Calculated properties

WC run on HfSTe, 2D slab, +1% biaxial strain in its plane finished: calculated band gap Eg = 0.00 eV
GFN1-xTB (tight binding) run on B₄N₃P [Amm2] finished: Debye temperature from elastic constants = 1421 K
r2SCAN run on HfWVC₃ [P3̄m1], at 15 GPa finished: N(E) within ~0.4 eV of EF = 0.384 states/eV per atom
WC run on In₄PSb₃ [P4̄m2] finished: average volume per atom = 32.5 Å³ per atom
optB88-vdW run on YGa3 [Pm-3m] finished: N(E) within ~0.2 eV of EF = 0.420 states/eV per atom, GH = 35.29 GPa, Young's modulus (Voigt–Reuss–Hill average) = 90.02 GPa, elastic stiffness c11 = 113.8 GPa, elastic stiffness c12 = 43.36 GPa, elastic stiffness c44 = 35.35 GPa
PBEsol run on PtPdTe₂Se₂ [Pm] finished: shortest bond length from Pd to its first coordination sphere = 2.568 Å, maximum distance from Pd to its first-shell neighbors = 2.673 Å
PET-MAD-S 1.6 (machine-learned potential) run on NbVGa₆ [C2/m] finished: formation energy = -0.28 eV per atom
PBEsol run on Cr3FeAs4 [P2/m] finished: a-axis lattice constant = 5.388 Å, lattice constant b = 3.605 Å, lattice constant c = 6.136 Å, mass density = 7.125 g/cm3, average nearest-neighbor distance = 2.441 Å, angle β between the conventional lattice vectors a and c = 90.20 degrees
PBE run on ZnAl₂O₄ spinel finished: bulk modulus = 189 GPa; vs measured: bulk modulus = 201.7 GPa (gahnite, powder, isothermal, third-order Birch-Murnaghan, unusually high K' = 7.62)
TPSS run on Sn7C [P3m1] (remark: doubtful) finished: N(E) within ~0.2 eV of EF = 0.319 states/eV per atom
PBEsol run on Pb₂HgSe₃ [P3̄m1] finished: calculated band gap Eg = 0.00 eV
RPBE run on InGa₂As₃ [I4̄m2], -0.8% biaxial strain in the (001) plane finished: average volume per atom = 26.7 Å³ per atom
PET-OMAD-S (machine-learned potential) run on HgSiSb₂ [R3m] finished: average volume per atom = 30.4 Å³ per atom
bond-order (force field) run on Cd₈Se₃Te₅ [Pm], Pm order with 33% unlike pairs finished: ΔE relative to the Pm ordered structure (46% unlike pairs) = -0.480 meV/atom
PBEsol run on Nd₂Li₃Ag [R3̄m], +1% uniaxial strain along [0001] finished: a-axis lattice constant = 5.538 Å, lattice constant c = 15.03 Å, mass density = 5.206 g/cm3, average nearest-neighbor distance = 2.960 Å, shortest bond length from Ag to its first coordination sphere = 2.972 Å, maximum distance from Ag to its first-shell neighbors = 3.240 Å
r2SCAN run on RuIn3 [P42/mnm] finished: average volume per atom = 22.6 Å³ per atom